First-principles data

Within GGA-PBEsol, KGaBr6 (P1, #1) (-3% uniaxial strain along [001], other dimensions held) is found to have a calculated minimum direct band gap of 2.209 eV.